Calculated properties

## NaTlBaO₃ (Cmcm, orthorhombic)
r2SCAN meta-GGA results
magnetization M: 0.00 μ_B/atom